DFT results

2H-MoS2, niobium on the molybdenum site, μi = μi(pure element) for every species | rev-vdW-DF2 with HSE06 band edges (remark: not checked against measurements) | formation energy with Fermi level in mid gap: -1.11 eV | most stable charge with Fermi level in mid gap: -1 e
HfZrO4 (P21), Na on Zr's site, an ordered alloy, with the pure elements as reservoirs | HSE (remark: a hybrid suits this metal reservoir poorly; not checked against measurements) | formation energy with Fermi level in mid gap: 7.07 eV | most stable charge with Fermi level in mid gap: -3 e | formation energy with Fermi level at valence band top (charge 0): 11.69 eV | formation energy with Fermi level at valence band top (charge -1): 12.70 eV | formation energy with Fermi level at valence band top (charge -3): 15.69 eV
alpha-Si3N4 (P31c), Be on Si's site, on the 6c site with 4 N neighbours at a mean 1.73 Å, with the pure elements as reservoirs | HSE (remark: not checked against measurements) | formation energy with Fermi level in mid gap: 0.76 eV | most stable charge with Fermi level in mid gap: -2 e | formation energy with Fermi level at valence band top (charge 0): 4.50 eV | formation energy with Fermi level at valence band top (charge -1): 5.27 eV | formation energy with Fermi level at valence band top (charge -2): 6.89 eV
w-AlN, manganese at an interstitial site, μi = μi(pure element) for every species | rev-vdW-DF2 with HSE06 band edges (remark: a lower state may be missing; not checked against measurements) | formation energy with Fermi level in mid gap: 5.81 eV | most stable charge with Fermi level in mid gap: 1 e
scandium aluminum nitride ScAl7N8 (Cm), gallium on the aluminum site, ordered alloy, Wyckoff position 2a, coordinated by 4 N at an average distance of 1.91 Å, chemical potentials referenced to the elemental phases | r²SCAN with HSE06 band edges (remark: not checked against measurements) | formation energy with Fermi level in mid gap: 1.95 eV | most stable charge with Fermi level in mid gap: 0.00 e
Al7BN8 (Cm), oxygen at an interstitial site, atomically ordered alloy, each species in equilibrium with its pure elemental phase | rev-vdW-DF2 with HSE06 band edges (remark: a lower state may be missing; the guest may have taken a host atom's site; not checked against measurements) | formation energy with Fermi level in mid gap: -1.32 eV | most stable charge with Fermi level in mid gap: 0.00 e
cubic Y2O3 (Ia-3), Ag on Y's site, on the 8a site with 6 O neighbours at a mean 2.28 Å, with the pure elements as reservoirs | rev-vdW-DF2 with HSE06 band edges (remark: not checked against measurements) | formation energy with Fermi level in mid gap: 9.08 eV | most stable charge with Fermi level in mid gap: -2 e
rutile GeO2 (P42/mnm), As on O's site, with the pure elements as reservoirs | rev-vdW-DF2 with HSE06 band edges (remark: an unsure finite-size correction; not checked against measurements) | formation energy with Fermi level in mid gap: 6.61 eV | most stable charge with Fermi level in mid gap: 5 e
gallium aluminum nitride GaAl7N8 (Cm), iron on the aluminum site, ordered alloy, Wyckoff position 2a, coordinated by 4 N at an average distance of 1.90 Å, chemical potentials referenced to the elemental phases | r²SCAN with HSE06 band edges (remark: not checked against measurements) | formation energy with Fermi level in mid gap: 3.57 eV | most stable charge with Fermi level in mid gap: 0.00 e
Pb2ZrTiO6 (R3m), Nb on Ti's site, with the pure elements as reservoirs | rev-vdW-DF2 with HSE06 band edges (remark: not checked against measurements) | formation energy with Fermi level in mid gap: 0.51 eV | most stable charge with Fermi level in mid gap: 1 e
zinc-blende GaAs (F-43m), W on Ga's site, with the pure elements as reservoirs | rev-vdW-DF2 with HSE06 band edges (remark: not checked against measurements) | formation energy with Fermi level in mid gap: 3.54 eV | most stable charge with Fermi level in mid gap: 1 e
diamond cubic Si (Fd-3m), platinum at an interstitial site, μi = μi(pure element) for every species | HSE (remark: a lower state may be missing; a hybrid suits this metal reservoir poorly; not checked against measurements) | formation energy with Fermi level in mid gap: 0.94 eV | most stable charge with Fermi level in mid gap: 0.00 e | formation energy with Fermi level at valence band top (charge 0): 0.94 eV
monoclinic HfO2, aluminum at an interstitial site, μi = μi(pure element) for every species | rev-vdW-DF2 with HSE06 band edges (remark: a lower state may be missing; an unsure finite-size correction; not checked against measurements) | formation energy with Fermi level in mid gap: -0.15 eV | most stable charge with Fermi level in mid gap: 3 e
zinc indium gallium oxide ZnInGaO4 (R3m), beryllium on the indium site, μi = μi(pure element) for every species | HSE (remark: not checked against measurements) | formation energy with Fermi level in mid gap: 1.13 eV | most stable charge with Fermi level in mid gap: -1 e | formation energy with Fermi level at valence band top (charge +3): -0.90 eV | formation energy with Fermi level at valence band top (charge +2): -0.32 eV | formation energy with Fermi level at valence band top (charge +1): 0.49 eV | formation energy with Fermi level at valence band top (charge -1): 2.65 eV
B-Ta2O5, palladium at an interstitial site, μi = μi(pure element) for every species | rev-vdW-DF2 with HSE06 band edges (remark: a lower state may be missing; not checked against measurements) | formation energy with Fermi level in mid gap: 2.30 eV | most stable charge with Fermi level in mid gap: 2 e
In3AlAs4 (P-43m), Zr on Al's site, an ordered alloy, with the pure elements as reservoirs | rev-vdW-DF2 with HSE06 band edges (remark: not checked against measurements) | formation energy with Fermi level in mid gap: 0.31 eV | most stable charge with Fermi level in mid gap: 1 e